First-principles data

Q: What does AM05 give for a neutral Hf-on-Ti antisite (site 2 of 2) in HfZrTi2O8 (Pmm2) (24-atom cell, from the pure elements) (remark: doubtful: it includes the strain energy of another functional's geometry)?
A: The ΔEf is -1.6 eV.

Task: estimate the HSE result for the (110) facet of rock-salt magnesium selenide (7.8 Å film).
Answer: computed direct band gap 2.163 eV
Experiment gives bulk MgSe (zinc blende, F-43m) a band gap of 4.05 eV (300 K).